Calculations on a lone manganese adatom on monolayer MoS₂ with transition-state theory on HSE06//r²SCAN+rVV10 with r²SCAN+rVV10's prefactor (remark: the same calculation in r2SCAN+rVV10 missed its lab check on barriers; functionals disagree on its spin) yield a jump rate per path along the easiest diffusion direction at 25 °C of 3.2e+09 s⁻¹, a jump rate per path along the easiest diffusion direction at 100 °C of 1.4e+10 s⁻¹, a jump rate per path along the easiest diffusion direction at 250 °C of 7.1e+10 s⁻¹ and a jump rate per path along the easiest diffusion direction at 400 °C of 1.8e+11 s⁻¹.
Calculations on a nickel adatom on ruthenium (0001) with transition-state theory on RPBE with r²SCAN+rVV10's prefactor (remark: the same calculation in r2SCAN+rVV10 missed its lab check on barriers) yield a jump rate per path along the easiest diffusion direction at 25 °C of 4.3e+08 s⁻¹, a jump rate per path along the easiest diffusion direction at 100 °C of 2.7e+09 s⁻¹, a jump rate per path along the easiest diffusion direction at 250 °C of 2.1e+10 s⁻¹ and a jump rate per path along the easiest diffusion direction at 400 °C of 6.7e+10 s⁻¹.
With transition-state theory on rev-vdW-DF2 with r²SCAN+rVV10's prefactor, we obtain for a single Sn atom adsorbed on graphene (remark: the same calculation in r2SCAN+rVV10 missed its lab check on barriers; only a scale, as the barrier is under 3 kT) a jump rate per path along the easiest diffusion direction at 25 °C of 3.4e+11 s⁻¹, a jump rate per path along the easiest diffusion direction at 100 °C of 3.5e+11 s⁻¹, a jump rate per path along the easiest diffusion direction at 250 °C of 3.7e+11 s⁻¹ and a jump rate per path along the easiest diffusion direction at 400 °C of 3.8e+11 s⁻¹.
Calculations on a single adsorbed Ir atom on Ir(111) surface-alloyed with Sn to 25% of the top layer with transition-state theory on PBEsol with r²SCAN+rVV10's prefactor (remark: not checked against measurements; the added element's arrangement is assumed) yield a jump rate per path along the easiest diffusion direction at 25 °C of 27 s⁻¹, a jump rate per path along the easiest diffusion direction at 100 °C of 3600 s⁻¹, a jump rate per path along the easiest diffusion direction at 250 °C of 950000 s⁻¹ and a jump rate per path along the easiest diffusion direction at 400 °C of 2.1e+07 s⁻¹.
With transition-state theory on r²SCAN+rVV10 with PBEsol's prefactor, we obtain for an Pd monomer on Pd(111) (remark: this method missed its lab check on barriers; the slab's magnetism may be an artefact; only a scale, as the barrier is under 3 kT) a jump rate per path along the easiest diffusion direction at 250 °C of 1.2e+11 s⁻¹ and a jump rate per path along the easiest diffusion direction at 400 °C of 2.2e+11 s⁻¹.
Calculations on a single Ag adatom on bare β-Mo2N(001) with transition-state theory on RPBE with rev-vdW-DF2's prefactor (remark: the same calculation in r2SCAN+rVV10 missed its lab check on barriers) yield a jump rate per path along the easiest diffusion direction at 25 °C of 350 s⁻¹, a jump rate per path along the easiest diffusion direction at 100 °C of 40000 s⁻¹, a jump rate per path along the easiest diffusion direction at 250 °C of 8.8e+06 s⁻¹ and a jump rate per path along the easiest diffusion direction at 400 °C of 1.7e+08 s⁻¹.
Calculations on a single Cu adatom on the W(110) surface whose outermost layer is one-quarter Ga with transition-state theory on PBEsol with r²SCAN+rVV10's prefactor (remark: not checked against measurements; the added element's arrangement is assumed) yield a jump rate per path along the easiest diffusion direction at 25 °C of 430 s⁻¹, a jump rate per path along the easiest diffusion direction at 100 °C of 35000 s⁻¹, a jump rate per path along the easiest diffusion direction at 250 °C of 5.4e+06 s⁻¹ and a jump rate per path along the easiest diffusion direction at 400 °C of 8.8e+07 s⁻¹.
With transition-state theory on r²SCAN+rVV10 with RPBE's prefactor, we obtain for a single adsorbed Co atom on Co(0001) surface-alloyed with Ge to 25% of the top layer (remark: not checked against measurements; the program warned about an electronic state; the added element's arrangement is assumed) a jump rate per path along the easiest diffusion direction at 25 °C of 5.1e+06 s⁻¹, a jump rate per path along the easiest diffusion direction at 100 °C of 6.9e+07 s⁻¹, a jump rate per path along the easiest diffusion direction at 250 °C of 1.3e+09 s⁻¹ and a jump rate per path along the easiest diffusion direction at 400 °C of 6.9e+09 s⁻¹.
Calculations on a single Cu adatom on the Mo(110) surface whose outermost layer is one-quarter Pd with transition-state theory on r²SCAN+rVV10 (remark: not checked against measurements; the added element's arrangement is assumed) yield a jump rate per path along the easiest diffusion direction at 25 °C of 82000 s⁻¹, a jump rate per path along the easiest diffusion direction at 100 °C of 2.5e+06 s⁻¹, a jump rate per path along the easiest diffusion direction at 250 °C of 1.2e+08 s⁻¹ and a jump rate per path along the easiest diffusion direction at 400 °C of 1.1e+09 s⁻¹.
Calculations on a lone Mo adatom on 1.5% biaxially compressed Cu(111) with transition-state theory on RPBE with r²SCAN+rVV10's prefactor (remark: not checked against measurements; only a scale, as the barrier is under 3 kT) yield a jump rate per path along the easiest diffusion direction at 25 °C of 6.1e+11 s⁻¹, a jump rate per path along the easiest diffusion direction at 100 °C of 6.9e+11 s⁻¹, a jump rate per path along the easiest diffusion direction at 250 °C of 8.1e+11 s⁻¹ and a jump rate per path along the easiest diffusion direction at 400 °C of 8.8e+11 s⁻¹.
Calculations on a single In adatom on H-terminated Si(111) (one H per surface Si atom) with transition-state theory on PBEsol with r²SCAN+rVV10's prefactor (remark: the same calculation in r2SCAN+rVV10 missed its lab check on barriers; a lower site between the capping atoms may have been missed) yield a jump rate per path along the easiest diffusion direction at 25 °C of 1.1e+10 s⁻¹ and a jump rate per path along the easiest diffusion direction at 100 °C of 2.7e+10 s⁻¹.
Calculations on a lone cobalt adatom on monolayer MoTe₂ with transition-state theory on PBEsol with r²SCAN+rVV10's prefactor (remark: the same calculation in r2SCAN+rVV10 missed its lab check on barriers; the adatom is metastable, as it's lower once it enters or rearranges the surface; assumes that the spin changes freely along the path) yield a jump rate per path along the easiest diffusion direction at 25 °C of 1.4e-10 s⁻¹, a jump rate per path along the easiest diffusion direction at 100 °C of 5.9e-06 s⁻¹, a jump rate per path along the easiest diffusion direction at 250 °C of 1.1 s⁻¹ and a jump rate per path along the easiest diffusion direction at 400 °C of 970 s⁻¹.
Calculations on a single Ru adatom on Ta(110) with In in a quarter of its top layer with transition-state theory on PBEsol with r²SCAN+rVV10's prefactor (remark: not checked against measurements; the added element's arrangement is assumed) yield a jump rate per path along the easiest diffusion direction at 25 °C of 1e-19 s⁻¹, a jump rate per path along the easiest diffusion direction at 100 °C of 2.1e-13 s⁻¹, a jump rate per path along the easiest diffusion direction at 250 °C of 3.4e-06 s⁻¹ and a jump rate per path along the easiest diffusion direction at 400 °C of 0.033 s⁻¹.
With transition-state theory on RPBE with r²SCAN+rVV10's prefactor, we obtain for a cobalt adatom on gold (111) (remark: the same calculation in r2SCAN+rVV10 missed its lab check on barriers) a jump rate per path along the easiest diffusion direction at 25 °C of 1.3e+11 s⁻¹.
Calculations on a single Ag adatom on bare α-Al2O3(0001) with transition-state theory on HSE06//r²SCAN+rVV10 (remark: the same calculation in r2SCAN+rVV10 missed its lab check on barriers; the prefactor is assumed, and may be tenfold off) yield a jump rate per path along the easiest diffusion direction at 25 °C of 8e+09 s⁻¹, a jump rate per path along the easiest diffusion direction at 100 °C of 3.8e+10 s⁻¹ and a jump rate per path along the easiest diffusion direction at 250 °C of 2.5e+11 s⁻¹.
Calculations on a single Rh adatom on Rh(111) with a quarter monolayer of Cl with transition-state theory on RPBE (remark: not checked against measurements; a lower route may have been missed; the added element's arrangement is assumed; the prefactor is assumed, and may be tenfold off) yield a jump rate per path along the easiest diffusion direction at 25 °C of 43000 s⁻¹, a jump rate per path along the easiest diffusion direction at 100 °C of 2.3e+06 s⁻¹, a jump rate per path along the easiest diffusion direction at 250 °C of 2.4e+08 s⁻¹ and a jump rate per path along the easiest diffusion direction at 400 °C of 3.4e+09 s⁻¹.
With transition-state theory on HSE06//r²SCAN+rVV10 with r²SCAN+rVV10's prefactor, we obtain for a single Co adatom on bare GaN(10-10) (remark: the same calculation in r2SCAN+rVV10 missed its lab check on barriers; functionals disagree on its spin) a jump rate per path along the easiest diffusion direction at 25 °C of 5.5 s⁻¹, a jump rate per path along the easiest diffusion direction at 100 °C of 1300 s⁻¹, a jump rate per path along the easiest diffusion direction at 250 °C of 640000 s⁻¹ and a jump rate per path along the easiest diffusion direction at 400 °C of 2e+07 s⁻¹.
With transition-state theory on RPBE with r²SCAN+rVV10's prefactor, we obtain for a single Ag adatom on Ag(111) with 1.5% in-plane biaxial compression (remark: not checked against measurements; only a scale, as the barrier is under 3 kT) a jump rate per path along the easiest diffusion direction at 25 °C of 2.1e+11 s⁻¹, a jump rate per path along the easiest diffusion direction at 100 °C of 3e+11 s⁻¹, a jump rate per path along the easiest diffusion direction at 250 °C of 4.5e+11 s⁻¹ and a jump rate per path along the easiest diffusion direction at 400 °C of 5.7e+11 s⁻¹.
Calculations on a single Au adatom on bare α-quartz SiO2(0001), closed by siloxane bridges with transition-state theory on PBEsol (remark: the same calculation in r2SCAN+rVV10 missed its lab check on barriers; the prefactor is assumed, and may be tenfold off; only a scale, as the barrier is under 3 kT) yield a jump rate per path along the easiest diffusion direction at 25 °C of 4.4e+12 s⁻¹, a jump rate per path along the easiest diffusion direction at 100 °C of 5.9e+12 s⁻¹, a jump rate per path along the easiest diffusion direction at 250 °C of 8.9e+12 s⁻¹ and a jump rate per path along the easiest diffusion direction at 400 °C of 1.2e+13 s⁻¹.
Calculations on a platinum adatom on aluminum (111) with transition-state theory on r²SCAN+rVV10 (remark: this method missed its lab check on barriers; only a scale, as the barrier is under 3 kT) yield a jump rate per path along the easiest diffusion direction at 250 °C of 2.9e+11 s⁻¹ and a jump rate per path along the easiest diffusion direction at 400 °C of 4.6e+11 s⁻¹.
With transition-state theory on PBEsol, we obtain for a molybdenum adatom on hafnium (0001) (remark: the same calculation in r2SCAN+rVV10 missed its lab check on barriers; functionals disagree on its spin) a jump rate per path along the easiest diffusion direction at 25 °C of 2.9e+07 s⁻¹, a jump rate per path along the easiest diffusion direction at 100 °C of 2.8e+08 s⁻¹, a jump rate per path along the easiest diffusion direction at 250 °C of 3.6e+09 s⁻¹ and a jump rate per path along the easiest diffusion direction at 400 °C of 1.5e+10 s⁻¹.